{"formula": "the reaction Mo((CH3)3CN)2(N(CH3)2)2(g) + 6 AlH3(N(CH3)3)(g) → Mo(s) + 6 AlH2(N(CH3)2)(g) + 4 N(CH3)3(g) + 3 C2H6(g)", "xc": "ωB97M-V with measured sublimation enthalpies", "remark": "this method missed its lab check", "reaction enthalpy at 298 K [eV]": -0.35}